Mg$_{3}$Co$_{4}$Si$_{4}$ (I-43m), zinc substitutional on magnesium, substituted fraction x = 1/12 by DFT-HSE06 -> ΔE$_{sub}$ 0.64 eV
monoclinic NbTe2 (C2/m), Mg substituting for Nb (site 2 of 2), 1 in 9 by optB88-vdW (remark: doubtful: it includes the strain energy of another functional's geometry) -> ΔE$_{sub}$ 0.64 eV
V-phase Sc$_{2}$AlSi$_{2}$, thallium substitutional on aluminum, substituted fraction x = 1/6 by DFT-HSE06 -> ΔE$_{sub}$ 1.46 eV
FrAu$_{3}$Se$_{2}$ (P-3m1), silver substitutional on gold, substituted fraction x = 1/18 by r²SCAN+SOC -> ΔE$_{sub}$ -0.09 eV
ZnIn$_{2}$SnAs$_{4}$ (I-42m), germanium substitutional on arsenic, substituted fraction x = 1/16 by DFT-PBEsol -> ΔE$_{sub}$ 0.97 eV
YPdZn (P31m), indium substitutional on zinc, substituted fraction x = 1/9 by DFT-PBEsol -> ΔE$_{sub}$ -0.28 eV
Ti$_{4}$C$_{3}$O (Cmmm), germanium substitutional on carbon (site 2 of 2), substituted fraction x = 1/12 by DFT-r2SCAN -> ΔE$_{sub}$ 4.05 eV
Mg$_{5}$IrPd$_{4}$ (P4/mmm), nickel substitutional on iridium, substituted fraction x = 1/4 by DFT-PBEsol -> ΔE$_{sub}$ 0.17 eV
FeCoAl$_{2}$ (P4/mmm), platinum substitutional on cobalt, substituted fraction x = 1/8 by MS-PBEl (remark: doubtful: it includes the strain energy of another functional's geometry) -> ΔE$_{sub}$ -1.33 eV
CuHf$_{2}$Bi$_{3}$ (P-4m2), arsenic substitutional on bismuth (8-fold site), substituted fraction x = 1/12 by DFT (LDA) (remark: doubtful: it includes the strain energy of another functional's geometry) -> ΔE$_{sub}$ -0.89 eV
Ti$_{3}$Ge (I4/mmm), bismuth substitutional on germanium, substituted fraction x = 1/9 by DFT-PBEsol -> ΔE$_{sub}$ 1.49 eV
6R-TaSe$_{2}$ (R3m), iodine substitutional on selenium (site 3 of 4), substituted fraction x = 1/16 by r²SCAN+D3(BJ) -> ΔE$_{sub}$ 0.14 eV
InFeB2O6 (R-3), Al substituting for In, 1 in 4 by DFT-r2SCAN (remark: not the ground state) -> ΔE$_{sub}$ -2.76 eV
Mg$_{2}$Si (Fm-3m), chromium substitutional on magnesium, substituted fraction x = 1/32 by DFT-PBEsol -> ΔE$_{sub}$ 1.61 eV
In$_{4}$GaAl$_{2}$N$_{7}$ (Cm), mercury substitutional on indium (site 1 of 4), substituted fraction x = 1/8 by DFT-PBEsol -> ΔE$_{sub}$ 3.16 eV
antiperovskite Sc$_{3}$InN, germanium substitutional on indium, substituted fraction x = 1/7 by PET-OMat-S (machine-learned potential) -> ΔE$_{sub}$ -0.22 eV